First-principles data

When F<sub>i</sub> in MoP (space group P-6m2, #187) (HF and H<sub>2</sub> partial pressures of 1 bar each, compound formation neglected) is calculated with r2SCAN+rVV10 on rescaled r2SCAN geometries (remark: not checked against measurements), the log₁₀ solubility of F (F/host atomic ratio) at 100 °C is -49.8, the log₁₀ solubility of F (F/host atomic ratio) at 400 °C is -30.0 and the log₁₀ solubility of F (F/host atomic ratio) at 800 °C is -20.7.

When F<sub>i</sub> in NiSi<sub>2</sub> (space group Fm-3m, #225) (p(F<sub>2</sub>) = 1 bar, compound formation neglected) is calculated with RPBE on rescaled r2SCAN geometries (remark: not checked against measurements), the log₁₀ solubility of F (F/host atomic ratio) at 100 °C is -3.9, the log₁₀ solubility of F (F/host atomic ratio) at 400 °C is -4.1 and the log₁₀ solubility of F (F/host atomic ratio) at 800 °C is -4.0.